Computed values

Compound  Space group  System  Theory  Remark  Result
NiAu4Ag  P4/mmm, no. 123  (110) surface, t_film = 8.1 Å  DFT-r2SCAN  -  average DOS within approximately ±0.2 eV of the Fermi level 0.681 states/eV per atom
LaCo4B4  P42/n, no. 86  (001) surface, t_film = 3.8 Å  DFT-r2SCAN  -  average DOS within approximately ±0.2 eV of the Fermi level 0.694 states/eV per atom
Ag2Te2Se  C2/m, no. 12  (100) surface, t_film = 3.5 Å  DFT-PBEsol  -  average DOS within approximately ±0.2 eV of the Fermi level 0.659 states/eV per atom
Pd2Ni3GeSi3  Amm2  (010) surface, 21.5 Å film  DFT-HSE06  -  average DOS within approximately ±0.2 eV of the Fermi level 0.310 states/eV per atom
HfIn2  I41/amd, no. 141  (001) surface, t_film = 20.1 Å  DFT-PBEsol  -  average DOS within approximately ±0.2 eV of the Fermi level 0.371 states/eV per atom
YSc2Ni3  P4/mmm, no. 123  (110) surface, t_film = 4.5 Å  DFT-PBEsol  -  average DOS within approximately ±0.2 eV of the Fermi level 0.757 states/eV per atom
ScOsGe  P-62m, no. 189  -  DFT-r2SCAN  -  average DOS within approximately ±0.2 eV of the Fermi level 0.242 states/eV per atom
Ag5Cu4  P-3m1, no. 164  (10-11) surface, t_film = 9.5 Å  GAM  -  average DOS within approximately ±0.2 eV of the Fermi level 0.283 states/eV per atom
Zr2Sn  Pnma, no. 62  (100) surface, t_film = 5.9 Å  mTASK  -  average DOS within approximately ±0.2 eV of the Fermi level 0.894 states/eV per atom
Rh2Pd7  P-31m, no. 162  (10-10) surface, t_film = 16.3 Å  DFT-HSE06  -  average DOS within approximately ±0.2 eV of the Fermi level 1.099 states/eV per atom
BaRh2Sb  R-3m, no. 166  (10-10) surface, t_film = 7.8 Å  DFT-HSE06  doubtful: the average over energy may be far from the value at the Fermi level itself, and can even change the other way  average DOS within approximately ±0.2 eV of the Fermi level 0.358 states/eV per atom
MgPd8  I4/mmm, no. 139  (100) surface, t_film = 8.2 Å  SCAN+rVV10  -  average DOS within approximately ±0.2 eV of the Fermi level 1.373 states/eV per atom
Fe2PtNi  I4/mmm, no. 139  (100) surface, t_film = 5.5 Å  DFT-PBEsol  -  average DOS within approximately ±0.2 eV of the Fermi level 0.983 states/eV per atom; spin polarization around the Fermi energy -59.70 %; highest spin magnetic moment among all atomic sites 3.073 μB
Sc5Co2In4  Pbam, no. 55  (100) surface, t_film = 7.5 Å  r2SCAN+rVV10  -  average DOS within approximately ±0.2 eV of the Fermi level 0.685 states/eV per atom
Be2Hf  P6/mmm, no. 191  (11-20) surface, t_film = 11.3 Å  TM  -  average DOS within approximately ±0.2 eV of the Fermi level 0.874 states/eV per atom
CoCuAl  P21/m, no. 11  -  DFT-HSE06  -  average DOS within approximately ±0.2 eV of the Fermi level 0.231 states/eV per atom; spin polarization around the Fermi energy -25.91 %; highest spin magnetic moment among all atomic sites 1.900 μB
BaRhGe3  I4mm, no. 107  (100) surface, t_film = 6.8 Å  DFT (LDA)  -  average DOS within approximately ±0.2 eV of the Fermi level 0.486 states/eV per atom
Sr2Mg6Zn3  P-62m, no. 189  (10-10) surface, t_film = 22.1 Å  DFT-PBEsol  doubtful  average DOS within approximately ±0.2 eV of the Fermi level 0.622 states/eV per atom
CaRhBi  Pnma  (100) surface, 14.6 Å film  BEEF-vdW  -  average DOS within approximately ±0.2 eV of the Fermi level 0.580 states/eV per atom
RhZn  -  slab model of the (110) surface, approximately 10 Å thick  DFT-PBEsol  -  average DOS within approximately ±0.2 eV of the Fermi level 0.936 states/eV per atom
PdAu2  R-3m, no. 166  (10-11) surface, t_film = 3.7 Å  SG4  -  average DOS within approximately ±0.2 eV of the Fermi level 0.711 states/eV per atom
CaPtAl2  R3m  (11-20) surface, 4.3 Å film  r2SCAN+SOC  doubtful  average DOS within approximately ±0.2 eV of the Fermi level 0.448 states/eV per atom
RhCo2NiAl4  R-3m, no. 166  (10-10) surface, t_film = 3.5 Å  DFT-PBEsol  -  average DOS within approximately ±0.2 eV of the Fermi level 0.661 states/eV per atom; spin polarization around the Fermi energy -8.37 %; highest spin magnetic moment among all atomic sites 0.456 μB
Ta4Co5  -  slab model of the (100) surface, slab thickness ca. 12 Å, Miller indices {110} in the underlying cubic lattice, Ru substitution at the outermost Co positions  rev-vdW-DF2  -  average DOS within approximately ±0.2 eV of the Fermi level 0.879 states/eV per atom